Simulation summary

PET-MAD-S 1.6 (machine-learned potential) run on L12 TiAl₃, (001) plane strained biaxially by +1%, remaining dimensions unchanged finished: lowest optical phonon at the zone centre (negative if imaginary) = 272.9 cm⁻¹
r2SCAN meta-GGA run on ordered Hg₀.₈Zn₀.₂S [No. 119], uniaxial strain ∥ [100]: +1% finished: lowest optical phonon at the zone centre (negative if imaginary) = 15.16 cm⁻¹
r²SCAN+D3(BJ)-ATM run on Ag2ZnSiO4 [I-42m] finished: lowest optical phonon at the zone centre (negative if imaginary) = 25.21 cm⁻¹
HSE06+D3 run on MgBr₂ [No. 166] finished: lowest optical phonon at the zone centre (negative if imaginary) = 92.00 cm⁻¹
EAM (force field) run on Cu2AgAl3 [P4/mmm] (remark: doubtful: it relaxed to a cell whose proportions differ from the given one's by over 8%) finished: lowest optical phonon at the zone centre (negative if imaginary) = 67.17 cm⁻¹
HISS run on Mn4BC [I422] finished: lowest optical phonon at the zone centre (negative if imaginary) = -503.8 cm⁻¹
HSE06+D3(BJ) run on ReMoS₃Te [No. 156] finished: lowest optical phonon at the zone centre (negative if imaginary) = 34.09 cm⁻¹
PET-OMat-S (machine-learned potential) run on Li₂SiSSe₂ [No. 44], in the Li₂GeSSe₂ lattice finished: lowest optical phonon at the zone centre (negative if imaginary) = 60.91 cm⁻¹
MACE-MPA-0 (machine-learned potential) run on ordered Zn₀.₅Cd₀.₅SnP₁.₅As₀.₅ [No. 1] finished: lowest optical phonon at the zone centre (negative if imaginary) = 58.95 cm⁻¹
r2SCAN meta-GGA run on RbNaO6 [C2/m] finished: lowest optical phonon at the zone centre (negative if imaginary) = -95.71 cm⁻¹
r²SCAN+D3(BJ) run on ordered In₀.₄Al₀.₆N [No. 160], (0001)-plane biaxial strain: +2% finished: lowest optical phonon at the zone centre (negative if imaginary) = 64.74 cm⁻¹, mean electronic relative permittivity = 5.431, long-wavelength refractive index (mean over directions) = 2.331
DFT-LDA run on AgInSn2 [P4/mmm] finished: lowest optical phonon at the zone centre (negative if imaginary) = 34.27 cm⁻¹